Simulation summary

CH3NH2* fragmentation step giving CH3* + NH2* on an Ru(10-11) slab; r2SCAN+rVV10//rev-vdW-DF2 (remark: the same calculation in rev-vdW-DF2 missed its lab check); forward barrier Ea,fwd, referenced to the adsorbed reactant 1.71 eV; transition-state energy referenced to the vapor-phase reactant 0.14 eV
one Mo atom on free-standing monolayer 1H-MoS2 with one S vacancy in the upper face, at 2% biaxial tension, where it lands from below; r2SCAN+rVV10; Bader effective charge of Mo, positive for electron loss 0.92 e; m_Hirshfeld(Mo) 3.66 μ_B; N↑ − N↓ 4 μ_B; shortest molybdenum–sulfur distance 2.42 Å; shortest Mo-Mo distance 2.90 Å
reaction Al(CH3CH(CH2)CH3)(iPr-amd)* → Al(iPr-amd)* + CH3CH(CH2)CH3* on Al/Ni-terminated NiAl(110), iPr-amd: N,N'-diisopropylacetamidinate; harmonic transition-state theory on RPBE//rev-vdW-DF2; log10(k1/s⁻¹), forward step, T = 200 °C 8.6; log10(k1/s⁻¹), forward step, T = 300 °C 9.5; log10(k1/s⁻¹), forward step, T = 400 °C 10.2; log10 of the reverse rate coefficient in s⁻¹ per surface site at 300 °C, for unit coverages of the reacting species 6.6
a-In-Ga-O (cation ratio In:Ga = 1:5), Ga atom (neighbours O at 1.88, 1.89, 1.93 and 1.94 Å; H at 1.96 Å; nearest metal Ga at 2.93 Å; 1.96 Å from the defect) at an O vacancy holding two H (charge +1; as H2; the missing O was bonded to 3 Ga; nearest metals Ga at 2.2 Å, Ga at 2.2 Å, Ga at 2.5 Å, In at 3.5 Å and Ga at 3.7 Å); HSE06 on r2SCAN geometries (remark: a learned potential made the glass; it may ionize in a larger cell; this form is never the stable one in HSE06); s-channel spin population in the atom's projector augmented-wave sphere 0.047 electrons; p-projected spin density integrated over the atomic PAW sphere 0.048 electrons; on-site d spin population (PAW sphere) 0.017 electrons
surface reaction SiCl(ads) + H(ads) → HCl(ads) + Si(ads) on Si-terminated IrSi(011) (lattice parameters b < a < c); r2SCAN+rVV10//rev-vdW-DF2 (remark: the same calculation in rev-vdW-DF2 missed its lab check); ETS − EIS, with the reactants adsorbed separately as the initial state 1.78 eV
trigonal Te (P3121), interstitial Na; HSE; distance between Na and its nearest neighbor Te in the +1 charge state 2.94 Å
CH3C(CH2)N* on the Si-terminated hexagonal MoSi2(10-11) surface; RPBE//rev-vdW-DF2 (remark: the same calculation in rev-vdW-DF2 missed its lab check); energy of formation from CH4(g), NH3(g) and H2(g) 3.44 eV
Co at the Cu(111)/TaN(0001) coincidence interface with Ta-terminated WC-type TaN, areal solute density 1/0.66 nm⁻², commensurate 4:3 surface cells, θ = 30°, ε(TaN) = -0.6%, -0.6%; r²SCAN (remark: not checked against measurements; an idealized interface, with no sites tried inside the TaN; the host has moments that may be an artifact; the conductor would break within itself first); free-surface segregation energy of a solute from a substitutional site in bulk Cu to the Cu fracture surface (negative if bound) 0.01 eV
anatase cell of 8 TiO2 units with 1 Dy and 1 Ta occupying Ti positions, stress-free P1 structure, lowest-energy arrangement identified; GGA-PBEsol (remark: not checked against measurements); ω_min of the optical phonons at Γ (24-atom cell, nonanalytic term excluded) 45 cm⁻¹; ω_max(Γ) (optical modes, 24-atom cell, no LO-TO splitting) 905 cm⁻¹
bare Mo(110), band of the rock of CH2 bonded to C and S (mixed with the rock of CH3 bonded to C; one mode per cell) at the reacting site after the step EtSH → SEt* + H* (EtSH dissociates at a bond to H), 1.1 nm² cell; rev-vdW-DF2 (remark: not checked against measurements; the product may have lower forms); per-cell infrared absorption intensity for light polarized normal to the surface 0.0 km/mol
AlN(0001) with a mixed 3:1 NH2:NH3 termination, one group on every top Al atom, reaction N-H* + MoO2Cl2 → N-MoO2Cl* + HCl, 1.00 nm² supercell; rev-vdW-DF2//r2SCAN+rVV10 (remark: r2SCAN+rVV10 missed its lab check on barriers; a higher saddle may lie on the way; a lower path may exist; includes a surface proton's move; other bonds change too; the polar slab has an unscreened field; the saddle may be that of another motion); energy barrier with respect to the adsorbed state 0.66 eV
the gas-phase dissociation SeOBr2 → SeOBr + Br; ωB97M-V//ωB97X-D3(BJ) (remark: not checked against measurements); bond dissociation energy at 0 K 1.53 eV
gas-phase reaction Ru(C2H5)Cp(CO)2 + cyclo[OSiH2OSiH2OSiH2] → Ru(OSiH2OSiH2OSiH2CH2CH3)Cp(CO)2, second reactant: a molecular model of a siloxane ring of three Si; surface modeled: silica; ωB97X-D3(BJ); reaction entropy change ΔS at 298 K and a pressure of 1 bar -157.3 J/(mol K); ΔZPE_rxn -0.8 kJ mol⁻¹
gaseous W(CO)5(NH3), name: amminepentacarbonyltungsten; ωB97M-V//ωB97X-D3(BJ); C 2p character of the excess-electron orbital in the relaxed anion 49 %; O 2p character of the excess-electron orbital in the relaxed anion 20 %; N 2s character of the excess-electron orbital in the relaxed anion 6 %; H 1s character of the excess-electron orbital in the relaxed anion 6 %; W 5d character of the excess-electron orbital in the relaxed anion 5 %; proportion of the additional electron's orbital in the relaxed negative ion not described by the free atoms' occupied shells 12 %
gaseous Sc(OMe), name: methoxoscandium; ωB97X-D3(BJ); Hirshfeld charge q(Sc) 0.23 e; methoxo ligand charge (Hirshfeld) -0.23 e
gas-phase dissociative electron attachment e⁻ + CoCl2(PMe3) → CoCl(PMe3)⁻ + Cl; PBE0-D3(BJ)//ωB97X-D3(BJ) (remark: not checked against measurements; a ground state's spin is unsure); thermochemical threshold Eth(0 K) 3.31 eV